Crystal  System  Method  Remark  Result
gaseous TaF5(AsH3)  name: (arsine)pentafluorotantalum  binary-encounter-Bethe (BEB) theory on Hartree-Fock orbitals with an ωB97M-V threshold  not checked against measurements; Hartree-Fock's electronic state may differ from DFT's  total EI cross section (12 eV) 0.0277 Å²; total EI cross section (15 eV) 0.342 Å²; total EI cross section (20 eV) 1.79 Å²; total EI cross section (30 eV) 5.68 Å²; total EI cross section (50 eV) 9.60 Å²; total EI cross section (70 eV) 11.1 Å²
5-layer stack of BN in Ab Ca Ab Ca Ab stacking  sites lettered from the bottom, anions in capitals  r2SCAN+rVV10  not checked against measurements  conduction band minimum at M relative to the top vacuum level -1.056 eV; layer-resolved CBM weight (layer 1, numbered bottom to top) 6 %; layer-resolved CBM weight (layer 2, numbered bottom to top) 19 %; layer-resolved CBM weight (layer 3, numbered bottom to top) 48 %; layer-resolved CBM weight (layer 4, numbered bottom to top) 19 %; layer-resolved CBM weight (layer 5, numbered bottom to top) 6 %
bare rutile TiO2(110)  etch step *OH + *OH → *O + H2O(g) (H2O forming from OH and a neighbouring OH; once the site has reacted with 2 HBr), 1.15 nm² cell  r2SCAN+rVV10  sensitive to the slab's thickness  atomic charge of the reacting H atom at the transition state from Bader analysis 0.63 e
one K atom on free-standing monolayer h-BN with a six-atom hole (one ring) whose 6 rim atoms each carry one H  at the transition state for passing through  r2SCAN+rVV10  -  deformation energy, E_def, of the 2D sheet 1.61 eV